Computed values

r²SCAN+rVV10 predicts that guanajuatite (Bi₂Se₃) has a net magnetic moment μ of 0.00 μ_B/atom.
r²SCAN+rVV10 gives Na3AsTe3 (space group P213) a net magnetic moment μ of 0.00 μ_B/atom.
r²SCAN+rVV10 gives Mg4CrN4Se (space group I-4) a net magnetic moment μ of 0.00 μ_B/atom.
r²SCAN+rVV10 gives Li2ZnGeTe4 (space group I-42m) a net magnetic moment μ of 0.00 μ_B/atom.
r2SCAN predicts that orthorhombic Ba₂IrO₅ (space group Pnma) has a net magnetic moment μ of 0.00 μ_B/atom.
r2SCAN gives cubic ordered Hf₀.₅Ti₀.₅Tc (space group Fm3̄m) a net magnetic moment μ of 0.00 μ_B/atom.
r2SCAN predicts that Li2SiH6 (space group P42/mnm) has a net magnetic moment μ of 0.00 μ_B/atom.
r2SCAN gives hexagonal Ni₆BiSb₅ (space group P6̄2m) a net magnetic moment μ of 0.00 μ_B/atom.
r2SCAN gives tetragonal NiPtZn₂ (space group P4/mmm) a net magnetic moment μ of 0.00 μ_B/atom.
r2SCAN gives hexagonal Sc₄Mo₁₂N₂₁ (space group P6̄2m) a net magnetic moment μ of 0.00 μ_B/atom.
r²SCAN+U predicts that monoclinic Sr₈MgV₃O₁₆ (space group C2/m) has a net magnetic moment μ of 0.00 μ_B/atom.
r2SCAN gives orthorhombic BaY₄Au₄ (space group Immm) a net magnetic moment μ of 0.00 μ_B/atom.
r2SCAN gives spinel CdAl₂S₄ a net magnetic moment μ of 0.00 μ_B/atom.
r2SCAN predicts that cubic Hf₂C (space group Fd3̄m) has a net magnetic moment μ of 0.00 μ_B/atom.
r2SCAN gives tetragonal PbHf₇Zr₈O₃₂ (space group I4̄2m) a net magnetic moment μ of 0.00 μ_B/atom.
r²SCAN+U predicts that orthorhombic CuTa₈Mo₇O₃₂ (space group Fmmm) (remark: the magnetic order is undecided) has a net magnetic moment μ of 0.06 μ_B/atom.
r²SCAN+rVV10 predicts that monoclinic In₂₅Se₂₄ (space group Cm) has a net magnetic moment μ of 0.00 μ_B/atom.
HSE06 predicts that orthorhombic ZnBe₂O₃ (space group Fdd2) has a net magnetic moment μ of 0.00 μ_B/atom.
PBEsol gives orthorhombic BaAg (space group Cmcm) a net magnetic moment μ of 0.00 μ_B/atom.
r²SCAN+rVV10 predicts that cubic Ba₃PtO (space group Pm3̄m) has a net magnetic moment μ of 0.00 μ_B/atom.
r²SCAN+rVV10 predicts that rhombohedral Rh₃Te₈ (space group R3̄) has a net magnetic moment μ of 0.00 μ_B/atom.
r2SCAN gives cubic Cs₂TlInF₆ (space group Fm3̄m) a net magnetic moment μ of 0.00 μ_B/atom.
r2SCAN predicts that orthorhombic Ca₄ZnSi₃ (space group Imm2) has a net magnetic moment μ of 0.00 μ_B/atom.
r2SCAN predicts that cubic CoIrAl₂ (space group Fm3̄m) has a net magnetic moment μ of 0.00 μ_B/atom.
PBEsol predicts that W3Al (space group P4/nmm) has a net magnetic moment μ of 0.00 μ_B/atom.
r2SCAN predicts that monoclinic BaY₂Zr₆N₉ (space group C2/m) has a net magnetic moment μ of 0.00 μ_B/atom.
r²SCAN+rVV10 gives cubic Nd₃SbTe₃ (space group P2₁3) (remark: 4f moments left out) a net magnetic moment μ of 0.00 μ_B/atom.
r2SCAN gives monoclinic W₅Mo₄Re₃Si₂₄ (space group C2/m) a net magnetic moment μ of 0.00 μ_B/atom.
r²SCAN+rVV10 predicts that monoclinic B₃ON₂F (space group P2₁/c) has a net magnetic moment μ of 0.00 μ_B/atom.
HSE06 predicts that tetragonal SrCaGaPN₄ (space group I4̄) has a net magnetic moment μ of 0.00 μ_B/atom.
r2SCAN predicts that Fe5Co9NiSi5 (space group Pmn21) (remark: the magnetic order is undecided) has a net magnetic moment μ of 1.44 μ_B/atom.
HSE06 gives tetragonal BeCdGe₂As₄ (space group I4̄) a net magnetic moment μ of 0.00 μ_B/atom.